DFT results

According to DFT-LDA, F₆HgMo (space group Fm3̄m) (remark: doubtful: it includes the strain energy of another functional's geometry) has a total-energy difference E − E_R3̄ of 160.5 meV/atom.

At the r²SCAN level, tristrontium dibismuthide (space group P3̄m1) shows a total-energy difference E − E_R3̄ of 23.13 meV/atom.

At the rSCAN level, B₂S₄Sr (space group Cccm) (remark: doubtful: it includes the strain energy of another functional's geometry) shows a total-energy difference E − E_R3̄ of -8.16 meV/atom.

According to GGA-PBEsol, Ba₂BiLuO₆ (space group Fm3̄m) has a total-energy difference E − E_R3̄ of 6.73 meV/atom.